DFT results

Fe2Zn5 (P4/mbm, #127) | r2SCAN | Fe 3d partial density of states at the Fermi level per eV per Fe atom 0.95 | Zn 3d partial density of states at the Fermi level per eV per Zn atom 0.010
AlLa2MnO6 (P4/mmm, #123) | r2SCAN+U | La 5d partial density of states at the Fermi level per eV per La atom 0.001 | La 4f partial density of states at the Fermi level per eV per La atom 0.002 | Mn 3d partial density of states at the Fermi level per eV per Mn atom 0.40 | Al 3p partial density of states at the Fermi level per eV per Al atom 0.007 | O 2p partial density of states at the Fermi level per eV per O atom 0.053
Ge4Ni3Pd (Pm, #6) | r2SCAN | Ni 3d partial density of states at the Fermi level per eV per Ni atom 0.34 | Pd 4d partial density of states at the Fermi level per eV per Pd atom 0.15 | Ge 4s partial density of states at the Fermi level per eV per Ge atom 0.061 | Ge 4p partial density of states at the Fermi level per eV per Ge atom 0.21
GaRh2Y6 (Immm, #71) | r2SCAN | Y 4d partial density of states at the Fermi level per eV per Y atom 0.75 | Rh 4d partial density of states at the Fermi level per eV per Rh atom 0.16 | Ga 4s partial density of states at the Fermi level per eV per Ga atom 0.032 | Ga 4p partial density of states at the Fermi level per eV per Ga atom 0.33
CuGaMnTe4 (P4_122, #91) | r2SCAN+rVV10 | Cu 3d partial density of states at the Fermi level per eV per Cu atom 0.13 | Mn 3d partial density of states at the Fermi level per eV per Mn atom 0.19 | Ga 4s partial density of states at the Fermi level per eV per Ga atom 0.010 | Ga 4p partial density of states at the Fermi level per eV per Ga atom 0.057 | Te 5s partial density of states at the Fermi level per eV per Te atom 0.009 | Te 5p partial density of states at the Fermi level per eV per Te atom 0.30
As3PTe3Y8 (R-3m, #166) | r2SCAN+rVV10 | Y 4d partial density of states at the Fermi level per eV per Y atom 0.72 | As 4s partial density of states at the Fermi level per eV per As atom 0.003 | As 4p partial density of states at the Fermi level per eV per As atom 0.074 | P 3p partial density of states at the Fermi level per eV per P atom 0.037 | Te 5s partial density of states at the Fermi level per eV per Te atom 0.003 | Te 5p partial density of states at the Fermi level per eV per Te atom 0.086
Au4InSn3 (P2/c, #13) | r2SCAN | Au 5d partial density of states at the Fermi level per eV per Au atom 0.084 | In 5s partial density of states at the Fermi level per eV per In atom 0.13 | In 5p partial density of states at the Fermi level per eV per In atom 0.43 | Sn 5s partial density of states at the Fermi level per eV per Sn atom 0.072 | Sn 5p partial density of states at the Fermi level per eV per Sn atom 0.59
CoSb2Y (P4/nmm, #129) | r2SCAN | Y 4d partial density of states at the Fermi level per eV per Y atom 0.31 | Co 3d partial density of states at the Fermi level per eV per Co atom 0.51 | Sb 5s partial density of states at the Fermi level per eV per Sb atom 0.034 | Sb 5p partial density of states at the Fermi level per eV per Sb atom 0.26
AgAu4Sc5 (P4/mmm, #123) | r2SCAN | Sc 3d partial density of states at the Fermi level per eV per Sc atom 0.78 | Ag 4d partial density of states at the Fermi level per eV per Ag atom 0.061 | Au 5d partial density of states at the Fermi level per eV per Au atom 0.088
NbPdRu (C2/m, #12) | r2SCAN | Nb 4d partial density of states at the Fermi level per eV per Nb atom 0.58 | Ru 4d partial density of states at the Fermi level per eV per Ru atom 0.44 | Pd 4d partial density of states at the Fermi level per eV per Pd atom 0.28
AlCu4SiSr2 (P-3m1, #164) | r2SCAN | Sr 4d partial density of states at the Fermi level per eV per Sr atom 0.42 | Cu 3d partial density of states at the Fermi level per eV per Cu atom 0.083 | Al 3p partial density of states at the Fermi level per eV per Al atom 0.65 | Si 3p partial density of states at the Fermi level per eV per Si atom 0.23
Ga3Ge2IrLa3 (P-62m, #189) | r2SCAN | La 5d partial density of states at the Fermi level per eV per La atom 0.44 | La 4f partial density of states at the Fermi level per eV per La atom 0.054 | Ir 5d partial density of states at the Fermi level per eV per Ir atom 0.27 | Ga 4s partial density of states at the Fermi level per eV per Ga atom 0.042 | Ga 4p partial density of states at the Fermi level per eV per Ga atom 0.17 | Ge 4s partial density of states at the Fermi level per eV per Ge atom 0.027